Computed values

Mg2Zn3S3O2 (P1) by MACE-MPA-0+D3(BJ) (machine-learned potential) -> atomic volume 16.5 Å^3/atom
orthorhombic Cr13Mo3 (#38) by r2SCAN+rVV10 -> electronic density of states near the Fermi level (within about 0.4 eV) 0.718 states/eV per atom